First-principles data

Na₂AuBi in Cmcm, orthorhombic, (310) facet, Bi termination above Na, from the bulk band edges by HSE06 hybrid DFT -> electron affinity 3.10 eV